1. CdTa2O6 (P42/mnm): DFT-r2SCAN density 8.48 g/cm³, energy above competing phases 21 meV/atom, cohesive energy 6.51 eV/atom
2. SrPbHf2O6 (Imm2): r2SCAN+rVV10 density 9.08 g/cm³
3. BaZnAs (Immm): DFT-r2SCAN density 5.54 g/cm³, energy above competing phases 75 meV/atom, cohesive energy 3.04 eV/atom, states at Fermi level 0.25 per eV per atom
4. Cs2Fe2O3Se (Pnc2): DFT-r2SCAN density 4.65 g/cm³, energy above competing phases 12 meV/atom, cohesive energy 4.29 eV/atom